Computed values

dried a-SiO2 slab with a free OH coverage of 1.4 nm⁻² and strained Si exposed at the surface, C atom (in C3H5O2; bonded to 2 H and 2 C) of reacted EtCOOH (split into C3H5O2 (on Si) and H (on O)), coverage = 0.69/nm2 | r²SCAN on r²SCAN+rVV10 geometries (remark: one small patch, and a learned potential made the glass; the surface is metastable, as it has a lower form; other products may be lower) | ground-state Bader charge of C: 0.02 e | Bader charge of C with the core hole (hole charge included): -1.08 e | Bader electrons gained by the adsorbate upon core-hole creation (overestimates the charge transfer): 0.07
surface-hydroxylated m-HfO2(-111) (2.3 OH_t and 2.3 OH_br per nm²), C atom (in CHO2; bonded to H and 2 O) of reacted HCOOH (split into CHO2 (on Hf) and H (on O)), coverage = 0.76/nm2 | r²SCAN on r²SCAN+rVV10 geometries (remark: other products may be lower) | ground-state Bader charge of C: 1.67 e